Computed values

Calculations on Pd4InSn2Sb in Pmm2 (keeping the Ni4InSn2Sb lattice) with AM05 yield a theoretical band gap of 0.00 eV. With HSE06+D3(BJ), we obtain for C4H6N4O3Te2 in P-1 a theoretical band gap of 3.48 eV. Calculations on BaTa2S6 in C2/m (+1% equibiaxial strain in (100)) with hybrid DFT (HSE06) yield a theoretical band gap of 1.98 eV. With DFT-PBEsol, we obtain for Pd2TeSeS2 in P2_1 a theoretical band gap of 0.68 eV. With r2SCAN-L, we obtain for CoReAs2 in P6_3/mmc a theoretical band gap of 0.00 eV. With DFT (r2SCAN), we obtain for YbPt5 in P6/mmm (+1.6% axial strain in the [0001] direction) (remark: 4f levels left out) a theoretical band gap of 0.00 eV. Calculations on Kr in P63/mmc with r2SCAN+D4 yield a theoretical band gap of 8.04 eV. As measured, Kr (solid) has a band gap of 11.6 eV (ionization to conduction band bottom). Calculations on CaSb in P6_3/mmc (+4.5% equibiaxial strain in (0001)) with hybrid DFT (HSE06) yield a theoretical band gap of 0.00 eV.